Simulation summary

Calculations on a surface Hf atom (bonded to 6 O; 0.8 Å below the adsorbate-free surface's top heavy atom) beside intact adsorbed acetic acid on bare (001) surface of monoclinic HfO2 (surface coverage 0.95 nm⁻²) with HSE06 ΔSCF on r2SCAN+rVV10 geometries (remark: its lab check passed, but had no case like this; the surface is metastable, as it has a lower form; its calibration, in a metal, may not carry over; at best metastable, as a reacted form is lower; a bond of the surface opens; less sure for a transition metal in a compound) yield a Hf 4f7/2 binding energy (referenced to the vacuum level of the adsorbate-free surface, calibrated to one measured line) of 22.28 eV.